{"compound": "Hf2TaMoSi2", "space_group": "Pmc21", "system": "(010) surface, 16.5 Å film", "method": "DFT-PBEsol", "surface energy [J/m²]": 2.81}
{"compound": "MgTa2O6 (magnesium tantalate)", "space_group": "P42/mnm", "system": "point defect Ge_Ta, 1 in 8", "method": "DFT-r2SCAN", "lattice constant a [Å]": 4.700, "lattice constant c [Å]": 9.149, "mean distance from the doped site to its 6 nearest neighbours [Å]": 1.915, "change in volume per atom [%]": -1.464}